First-principles data

## α-cristobalite SiO2(101) with 4.9 single silanols per nm², reaction O-Fe(C5H5)* + O3 → O-Fe(C5H5O3)* (oxidant's insertion; following O-H* + FeCp2 → O-Fe(C5H5)* + CpH; the grafted Fe is bonded to one O and one OH of the surface), 1.63 nm² cell
r2SCAN+rVV10 results
remark: not checked against measurements
adsorption energy before reaction (negative if bound): -0.77 eV
reaction energy (from the separated reactants to the product): -1.38 eV
reaction energy (from the separated reactants to the product, at the best site found): -1.54 eV

## monoclinic HfO2 (P21/c), vanadium (V, which isn't a vacancy) on Hf's site, charge +2, spin 1/2, about C1 symmetry, nucleus: O with 1 V at 1.73 Å and 2 Hf at 2.25 to 2.44 Å, 2.58 Å from the atom with the most spin
DFT-HSE06 results
remark: a lower, rearranged state exists
net p spin on the atom (in its PAW sphere): 0.025 electrons

## gaseous PO2I, name: iododioxophosphorus
G0W0@ωB97X-D3(BJ)//ωB97X-D3(BJ) results
binding energy of occupied level 7 (counted from the highest, with levels of like energy grouped): 15.3 eV
binding energy of occupied level 8 (counted from the highest, with levels of like energy grouped): 15.7 eV
binding energy of occupied level 9 (counted from the highest, with levels of like energy grouped): 18.2 eV

## alpha-Al2O3 (R-3c), chlorine-fluorine pair (Cl_O–F_O), charge -1, spin 1/2, about C1 symmetry, nucleus: Cl with 4 Al at 2.20 to 2.43 Å and 1 F at 2.37 Å, part of the defect, 2.43 Å from the atom with the most spin
PBEsol on HSE06 geometries results
remark: this charge is never the stable one
quadrupole coupling eQVzz/h of ³⁵Cl: 15.2 MHz
net spin on the atom (in its Voronoi cell): 0.025 electrons

## p(2×2) asymmetric-dimer reconstruction of clean Ge(100), C atom (bonded to 2 H and C, and to Ge of the surface; one of 2 alike) of intact adsorbed C2H4, coverage = 0.78/nm2
PBEsol ΔSCF on r2SCAN+rVV10 geometries results
core-level C 1s binding energy (from the vacuum level of the adsorbate-free surface, calibrated to one measured line): 288.62 eV

## Si, sulfur-tellurium pair (S_Si–Te_Si), charge +1, spin 1/2, about Cs symmetry, nucleus: Si with 1 S at 2.29 Å and 3 Si at 2.33 to 2.36 Å, 3.97 Å from the atom with the most spin
DFT-HSE06 results
remark: probably depends on the cell's size; sensitive to the k-mesh
net spin on the atom (in its Voronoi cell): 0.073 electrons
net s spin on the atom (in its PAW sphere): 0.003 electrons
net p spin on the atom (in its PAW sphere): 0.023 electrons
net d spin on the atom (in its PAW sphere): 0.001 electrons

## AlN, zirconium-vacancy pair (Zr_Al–V_N), charge +1, spin 1/2, about Cs symmetry, nucleus: Zr with 4 N at 2.04 to 2.79 Å, part of the defect and with the most spin
DFT-HSE06 results
remark: hardly checked against measurements for such a metal; much of the isotropic part may be the PAW potential's error; the isotropic part is numerically unsure by about 3 MHz; the orbital term is left out, and may be large; the isotropic part lacks core polarization
isotropic ⁹¹Zr hyperfine coupling a: 27.6 MHz

## amorphous In-Ga-Zn oxide (In:Ga:Zn = 1:4:1), O atom (bonded to 2 Ga and 1 Zn; 2.69 Å from the defect) at an O vacancy holding one H (charge +1; as H on metal; the missing O was bonded to 1 In and 2 Ga; nearest metals Ga at 1.8 Å, Ga at 1.9 Å, In at 2.4 Å, Ga at 3.2 Å and Ga at 3.5 Å)
LAK on r2SCAN geometries results
remark: such values missed their lab check; a learned potential made the glass
quadrupole coupling C_Q of ¹⁷O: -4.84 MHz

## amorphous In-Zn-O with In:Zn = 1:1, O atom (bonded to 2 In and 1 Zn; to 3 In and 1 Zn without the defect; 2.91 Å from the defect) at an O vacancy holding two H (charge 0; as two H on metals; the missing O was bonded to 3 In; nearest metals In at 1.9 Å, In at 2.3 Å, In at 2.4 Å, Zn at 3.2 Å and Zn at 3.3 Å)
DFT-r2SCAN results
remark: such values missed their lab check; a learned potential made the glass; includes a lasting rearrangement of the glass
quadrupole coupling C_Q of ¹⁷O: 1.43 MHz
field-gradient asymmetry η: 0.32

## NbB2 (P6/mmm), substitutional indium impurity at the niobium site (In_Nb)
PBEsol on r2SCAN geometries results
remark: not checked against measurements
solution energy (against bulk In and bulk Nb): 5.54 eV

## m-ZrO2, calcium-tantalum pair (Ca_Zr–Ta_Zr), charge 0, spin 1/2, about C1 symmetry, nucleus: Zr with 7 O at 2.07 to 2.22 Å, 2.22 Å from the atom with the most spin
DFT-HSE06 results
remark: this charge is never the stable one; the isotropic part is numerically unsure by about 3 MHz; the isotropic part lacks core polarization
principal ⁹¹Zr hyperfine value (smallest in size): 9.34 MHz
principal ⁹¹Zr hyperfine value (middle in size): 10.1 MHz
principal ⁹¹Zr hyperfine value (largest in size): 11.1 MHz

## solid Pt(C8H11O2)2 (C8H11O2 has SMILES CC(=O)C1=C([O-])CCCC1), molecular crystal, space group Pbca, 4 formula units per primitive cell, hypothetical packing copied from the Pd analogue
r2SCAN-D4//rev-vdW-DF2 results
remark: the same calculation in rev-vdW-DF2 missed its lab check on differences between like compounds
static sublimation energy (no vibrations): 156.9 kJ/mol
sublimation enthalpy at 298 K (estimated as the static energy minus 2RT): 152.0 kJ/mol
D4 dispersion part of the static sublimation energy: 92.4 kJ/mol

## AlHF2(a) → AlHF(a) + F(a) on the Ir(111) facet
harmonic transition-state theory on RPBE//rev-vdW-DF2 results
remark: a bond is so stretched that an adsorbate may be little more than its pieces; no saddle was found on the path
log10 of the forward rate constant in s⁻¹ (200 °C): 1.2
log10 of the forward rate constant in s⁻¹ (300 °C): 3.4
log10 of the forward rate constant in s⁻¹ (400 °C): 4.9

## OH-terminated anatase TiO2(001) (4.7 terminal OH nm⁻²), F atom (bonded to Hf) of intact adsorbed HfF4, coverage = 0.78/nm2
r2SCAN ΔSCF on r2SCAN+rVV10 geometries results
remark: not checked against measurements; the real surface's full reconstruction is left out
core-level F 1s binding-energy shift (relative to F bonded to Hf in gaseous HfF4): -2.90 eV
initial-state part of the F 1s shift (relative to F bonded to Hf in gaseous HfF4): -1.32 eV
final-state (screening) part of the F 1s shift (relative to F bonded to Hf in gaseous HfF4): -1.58 eV

## HfC (Fm-3m), La impurity, chemical potentials bounded by the elemental phases or spontaneous vacancy formation, competing compounds not considered
optB86b-vdW on r2SCAN geometries results
remark: the same calculation in r2SCAN missed its lab check; this route is in doubt
equilibrium activation energy of diffusion by Hf vacancies, from its most stable site (Hf-rich): 10.73 eV
equilibrium activation energy of diffusion by Hf vacancies, from its most stable site (C-rich): 9.31 eV

## rhenium interstitial embedded in the layer of an unsupported 2H-WSe2 monolayer
r2SCAN+rVV10 results
remark: the same atoms are lower as another defect; its charges may be different centres; such values missed their lab check
transition level above valence band (0/-1): 1.18 eV
transition level below conduction band (0/-1): 0.52 eV
transition level relative to the vacuum level (0/-1): -4.17 eV

## gas-phase silylation YCp3 + SiH4 → Y(SiH3)Cp2 + CpH
r2SCAN-D4//ωB97X-D3(BJ) results
remark: not checked against measurements; the saddle lies below the separated products
activation enthalpy at 298 K (from separated reactants, singlet path): 97.5 kJ/mol

## 4H-SiC, chlorine-silicon pair (Cl_C–Si_C), 4H polytype, charge +2, spin 1/2, on the hexagonal site of C and the quasi-cubic site of C, about Cs symmetry, nucleus: Si with 4 C at 1.88 to 1.89 Å and 1 Si at 2.64 Å, 2.64 Å from the atom with the most spin, mean of 2 alike
DFT-HSE06 results
remark: the isotropic part lacks core polarization
isotropic ²⁹Si hyperfine coupling a: -31.3 MHz
axial ²⁹Si hyperfine coupling b (A∥ = a + 2b): -0.75 MHz

## SiH3Br + AlH3 → SiH4 + AlH2Br (gas-phase ligand exchange)
CCSD(T)//ωB97X-D3(BJ) results
remark: not checked against measurements
reaction enthalpy at 298 K: -80.2 kJ/mol

## amorphous phase of In-Ga-Zn-O with 2:1:1 cation stoichiometry, Zn atom (bonded to 4 O; 3.49 Å from the defect) at an O vacancy holding one H (charge -1; as H on metal; the missing O was bonded to 1 In and 2 Ga; nearest metals Ga at 1.9 Å, Ga at 2.0 Å, In at 2.3 Å, In at 3.0 Å and Zn at 3.5 Å)
HSE06 on r2SCAN geometries results
remark: such values missed their lab check; a learned potential made the glass; it may ionize in a larger cell; metals trap two of the electrons, and in HSE06 such forms are almost never as stable as charge +1
quadrupole coupling C_Q of ⁶⁷Zn: 36.1 MHz

## SrO in the rock-salt structure with Be occupying 4 of the 16 Sr sites in the cell, single quasirandom atomic arrangement, relaxed to σij = 0
DFT-PBEsol results
remark: not checked against measurements
energy relative to 0.75 rock-salt SrO + 0.25 wurtzite BeO: 262.7 meV per formula unit

## unsupported (010) thin film of β-phase (C2/m) Ga2O3 with a thickness of 10 cation layers, 2 adsorbed H2O per face per 69 Å² surface unit cell, indices based on a 12.2 × 3.0 × 5.8 Å unit cell
r2SCAN+rVV10 results
remark: not checked against measurements; sensitive to the arrangement of H
change from the bulk in the spacing between cation layers 7 and 8 (counted from the face with the higher vacuum level): -1.9 %
change from the bulk in the spacing between cation layers 8 and 9 (counted from the face with the higher vacuum level): 5.2 %
change from the bulk in the spacing between cation layers 9 and 10 (counted from the face with the higher vacuum level): -11.0 %

## vacant O site near the boundary between non-crystalline La2O3 and non-crystalline HfO2, site in the amorphous HfO2 film, 5.2 Å off interface 2, CN = 3 (Hf)
DFT-HSE06 results
remark: one site in one model
net spin moment (charge state 0): 0.00 μB
shortest distance across the vacancy, Hf-Hf (charge state 0): 3.16 Å

## dissociation of adsorbed H2 into 2 adsorbed H on Ru(10-15) precovered with 1.8 2,4-dimethylpentadienyl per nm², 1.69 nm² cell, dmpd: 2,4-dimethylpentadienyl
optB88-vdW//rev-vdW-DF2 results
remark: the same calculation in rev-vdW-DF2 missed its lab check on clean surfaces' barriers; the clean surface's cell may differ in width
energy of the transition state less that on the clean surface, both relative to the gas: -0.04 eV